[LDA] Y2In3BN6 [Cm]: average electron effective mass = 0.23 m₀
[PBE] Heusler FeCo2Ge [Fm-3m], pressurized to 10 GPa: avg. Fermi velocity v_F = 2.641 10⁵ m/s, maximum site-projected spin moment = 2.771 μ_B